First-principles data

1. clean Cu(100) surface, surface Cu atom (bonded to 8 Cu, and to Cl of the adsorbate; 0.1 Å above the adsorbate-free surface's top heavy atom; one of 6 alike) beside reacted SiCl4 (split into Cl3Si (on Cu) and Cl (on Cu)), coverage 0.99 per nm²: r2SCAN ΔSCF on r2SCAN+rVV10 geometries (remark: its lab check passed, but had no case like this; other products may be lower) Cu 2p3/2 binding energy (referenced to the Fermi level, calibrated to one measured line) 932.49 eV, Cu 2p3/2 binding energy shift relative to the substrate peak -0.31 eV, Cu 2p3/2 CLS in the initial-state approximation, relative to the substrate peak -0.57 eV, final-state relaxation term in BE(Cu 2p3/2) − BE(substrate Cu 2p3/2) 0.26 eV